Calculated properties

1T-chromium ditelluride was studied in r²SCAN+rVV10, where its wavelength (dip in reflectance) equals 650 nm and its reflectance (dip in reflectance) equals 31 %.
La2N4P (space group Pnma, orthorhombic) was studied in r2SCAN, where its nearest neighbours (P–N) equals 1.62 Å and its nearest neighbours (La–N) equals 2.42 Å.
Within r²SCAN+rVV10 shifted to the HSE06 gap, TiGeSe4 (space group Cmc21) is found to have a refractive index at 589 nm (along a) of 3.62, a refractive index at 589 nm (along b) of 3.43 and a refractive index at 589 nm (along c) of 3.77.
Within HSE06, F12K2SrV3 (space group C2/m, monoclinic) is found to have a calculated least direct gap of 0.93 eV.